Task: estimate the BEEF-vdW result for a neutral Gd vacancy defect (Vac_Gd) (20-fold site) in GdCo4B (space group P6/mmm, No. 191) (36-atom supercell).
Answer: mean density of states in a window of roughly ±0.4 eV centred on EF 1.088 states/eV per atom, electron spin polarization in an energy window around EF -51.42 %, total spin moment ms of the cell 57.28 μ_B and maximum atom-resolved spin moment 6.669 μ_B

Q: What does HSE03 give for NiAg7Al8 (space group Pm-3m)?
A: The mean density of states in a window of roughly ±0.4 eV centred on EF is 0.359 states/eV per atom and the maximum zone-centre phonon frequency ω_max of the modelled cell is 282.5 cm-1.

Q: What does PBEsol give for a Pd-on-Ir substitution (Pd_Ir) (site 1 of 2) in TaWIr3Co3 (space group Amm2, No. 38) (1/12 substitution)?
A: The mean density of states in a window of roughly ±0.4 eV centred on EF is 0.715 states/eV per atom, the electron spin polarization in an energy window around EF is -1.31 %, the total spin moment ms of the cell is 2.296 μ_B and the maximum atom-resolved spin moment is 0.541 μ_B.

Task: estimate the PBEsol result for a Cu-on-Ni substitution (Cu_Ni) in HfNiP (space group P-6m2, No. 187) (1/12 substitution).
Answer: mean density of states in a window of roughly ±0.4 eV centred on EF 0.480 states/eV per atom

Q: What does r2SCAN give for a neutral Ta vacancy (16-fold site) in Ta4Cr9 (space group R-3m) (52-atom cell)?
A: The mean density of states in a window of roughly ±0.4 eV centred on EF is 0.830 states/eV per atom.

Q: What does r2SCAN give for N substituting for C in Mn3GeC (space group I4/mcm) (1 in 8)?
A: The mean density of states in a window of roughly ±0.4 eV centred on EF is 0.478 states/eV per atom, the electron spin polarization in an energy window around EF is -4.30 %, the total spin moment ms of the cell is 60.83 μ_B and the maximum atom-resolved spin moment is 3.259 μ_B.

Task: estimate the WC result for Ti6Ga2As (space group P-62m, No. 189).
Answer: mean density of states in a window of roughly ±0.4 eV centred on EF 0.925 states/eV per atom

Q: What does vdW-DF-cx give for TiMo3S6Se2 (space group Pmm2, No. 25)?
A: The mean density of states in a window of roughly ±0.4 eV centred on EF is 0.380 states/eV per atom.

Task: estimate the rVV10 result for TiVSn2Se8 (space group P1).
Answer: mean density of states in a window of roughly ±0.4 eV centred on EF 0.535 states/eV per atom, electron spin polarization in an energy window around EF 22.23 % and maximum atom-resolved spin moment 0.826 μ_B

Task: estimate the PBEsol result for Co3CdN (space group Pm-3m).
Answer: mean density of states in a window of roughly ±0.4 eV centred on EF 1.040 states/eV per atom, electron spin polarization in an energy window around EF -40.29 % and maximum atom-resolved spin moment 1.003 μ_B

Task: estimate the r2SCAN result for a Pd-on-Nb substitution (Pd_Nb) in D022 NbAl3 (1/9 substitution).
Answer: mean density of states in a window of roughly ±0.4 eV centred on EF 0.172 states/eV per atom

Q: What does HSE06 give for a neutral H interstitial defect (H_i) in Ag2SnGeTe4 (space group Fmm2, No. 42) (32-atom supercell)?
A: The mean density of states in a window of roughly ±0.4 eV centred on EF is 0.149 states/eV per atom.

Task: estimate the HISS result for a neutral Al-on-Y antisite in YSc2RhAl3Si2 (space group Amm2) (36-atom cell).
Answer: mean density of states in a window of roughly ±0.4 eV centred on EF 0.231 states/eV per atom

Task: estimate the rVV10 result for Sn3Te4 (space group R-3m, No. 166).
Answer: mean density of states in a window of roughly ±0.4 eV centred on EF 0.553 states/eV per atom

Task: estimate the r2SCAN result for a neutral In vacancy (site 1 of 2) in Pd3InAs (space group P1) (30-atom cell).
Answer: mean density of states in a window of roughly ±0.4 eV centred on EF 0.409 states/eV per atom

Q: What does PBEsol give for Hf5S8 (space group R-3m, No. 166)?
A: The mean density of states in a window of roughly ±0.4 eV centred on EF is 0.315 states/eV per atom.